Compound & Case & Theory & Remark & Result \\
\hline
otherwise H-terminated Ge(001)-2×1 & band of the bend of GeH bonded to two Ge (the lower in wavenumber of 2 such; one mode per cell) at the reacting site after the step GeH3* → GeH* + H2(g) (at the two atoms of one dimer (Ge-GeH3 and Ge-H)), 2.6 nm² cell & PBEsol & not checked against measurements; the product may have lower forms & infrared intensity (per cell, field normal to the surface) 0.2 km/mol \\
hydroxylated monoclinic HfO2(-111) with terminal and bridging OH densities of 2.3 and 2.3 nm⁻² respectively & band of the Mo-Cl stretch of Cl bonded to Mo (mixed with the Hf-O stretch of O bonded to Hf and Mo; Hf-O stretch of OH bonded to two Hf; 2 modes per cell) at the reacting site after the step O-H* + MoO2Cl2 → O-MoO2Cl* + HCl, 1.3 nm² cell & PBEsol & not checked against measurements; the product may have lower forms; less sure, as it couples to atoms that were held & infrared intensity (per cell, field normal to the surface) 110 km/mol \\
hydroxylated α-Al2O3(0001) with a bridging OH density of 15.3 nm⁻² & band of the bend of OH bonded to two Al and Ru (the lower in wavenumber of 2 such; one mode per cell) at the reacting site after the step Ru(chd)(CO)3 → Ru(chd)(CO)2* + CO (chd = 1,3-cyclohexadiene), 1.4 nm² cell & r2SCAN+rVV10 & not checked against measurements; the product may have lower forms & infrared intensity (per cell, field normal to the surface) 0.4 km/mol \\
bare Mo(110) & band of the antisymmetric N-H stretch of NH2 bonded to two Mo (one mode per cell) at the reacting site after the step NH3 → NH2* + H* (NH3 dissociates at a bond to H), 1.1 nm² cell & PBEsol & not checked against measurements; the product may have lower forms & infrared intensity (per cell, field normal to the surface) 0.1 km/mol \\
otherwise clean Si(001)-2×1 & band of the Si-H stretch of SiH bonded to three Si (one mode per cell) at the reacting site after the step SiH2* → SiH* + H* (bridging neighbouring atoms of two dimers in one row (Si and Ge)), 2.4 nm² cell & r2SCAN+rVV10 & not checked against measurements; the product may have lower forms & infrared intensity (per cell, field normal to the surface) 9.7 km/mol \\
hydroxylated α-cristobalite SiO2(101) (single silanols, 4.9 OH/nm²) & band of the umbrella of CH3 bonded to Hf (one mode per cell) at the reacting site after the step O-H* + HfCp2Me2 → O-Hf(C5H5)2Me* + CH4, 1.6 nm² cell & PBEsol & not checked against measurements; the product may have lower forms; rough, from few k-points & infrared intensity (per cell, summed over both in-plane directions) 46 km/mol \\
β-Si3N4(0001) with NH2 and NH coverages of 6.0 and 6.0 nm⁻² & band of the bend of CH bonded to two C (mixed with the C-C stretch of CH bonded to two C; the 2nd highest in wavenumber of 9 such; one mode per cell) at the reacting site after the step N-H* + SiPh(OMe)3 → N-SiPh(OMe)2* + MeOH, 1.5 nm² cell & rev-vdW-DF2 & not checked against measurements; the product may have lower forms & infrared intensity (per cell, field normal to the surface) 0.7 km/mol \\
clean Ru(0001) & band of the rock of CH3 bonded to N (mixed with the antisymmetric deformation of CH3 bonded to N; the highest in wavenumber of 4 such; 5 modes per cell) at the reacting site after the step Ta(NMe2)5 → Ta(NMe2)4* + NMe2*, 1.0 nm² cell & rev-vdW-DF2 & not checked against measurements; the product may have lower forms & infrared intensity (per cell, field normal to the surface) 18 km/mol \\